DFT results

## MgScGa (F-43m), (110) surface, 9.0 Å film
MACE-MPA-0 (machine-learned potential) results
γ_surf: 1.0 J/m²

## MgAuIn intermetallic (F-43m, cubic), (110) facet, 6.8 Å thin film
MACE-MPA-0 (machine-learned potential) results
γ_surf: 0.6 J/m²

## Au8CuIn2 intermetallic (Immm, orthorhombic), (001) facet, 17.7 Å thin film
HISS results
remark: doubtful: it includes the strain energy of another functional's geometry
γ_surf: 0.9 J/m²

## Ti2Cr intermetallic (I4/mmm, tetragonal), (101) facet, 8.7 Å thin film
PET-OMat-S (machine-learned potential) results
γ_surf: 2.3 J/m²

## LaNiCu2 (P-1), (001) surface, 18.0 Å film
AM05 results
remark: doubtful: it includes the strain energy of another functional's geometry
γ_surf: 1.5 J/m²

## uranium manganese phosphide (UMn4P2) (P42/mnm, tetragonal), (001) facet, 5.4 Å thin film
LDA results
remark: doubtful
γ_surf: 3.2 J/m²

## CrAl2 intermetallic (I41/amd, tetragonal), (001) facet, 11.5 Å thin film
PBEsol results
γ_surf: 1.8 J/m²

## magnesium vanadium oxide (Mg2V3O8) (C2/m, monoclinic), (100) facet, 9.8 Å thin film
PET-OMat-S (machine-learned potential) results
γ_surf: 0.8 J/m²

## barium gold oxide (BaAuO2) (P63/mmc, hexagonal), (11-20) facet, 8.4 Å thin film
HSE06 results
remark: doubtful: it includes the strain energy of another functional's geometry
γ_surf: 0.3 J/m²

## CuZnTe2 (P3m1), (11-20) surface, 8.3 Å film
PBEsol results
γ_surf: 0.4 J/m²

## Co4AgAl5 intermetallic (P4/mmm, tetragonal), (110) facet, 8.0 Å thin film
LDA results
remark: doubtful: it includes the strain energy of another functional's geometry
γ_surf: 2.2 J/m²

## EuZn2Sn2 intermetallic (P4/nmm, tetragonal), (100) facet, 6.8 Å thin film
HISS results
remark: doubtful: it includes the strain energy of another functional's geometry
γ_surf: 0.7 J/m²

## Fe6PdNi5 intermetallic (Cmmm, orthorhombic), (010) facet, 5.3 Å thin film
HSE12s results
remark: doubtful: it includes the strain energy of another functional's geometry
γ_surf: 1.4 J/m²

## Cs2GeI4 (I4/mmm), (100) surface, 11.6 Å film
PBEsol results
γ_surf: 0.1 J/m²

## chalcopyrite CuBSe2 (I-42d), (110) surface, 3.7 Å film
HISS results
remark: doubtful: it includes the strain energy of another functional's geometry
γ_surf: 0.2 J/m²

## Co2Pt3Ni4 intermetallic (C2/m, monoclinic), (100) facet, 10.4 Å thin film
r²SCAN+rVV10 results
remark: doubtful: it includes the strain energy of another functional's geometry
γ_surf: 2.8 J/m²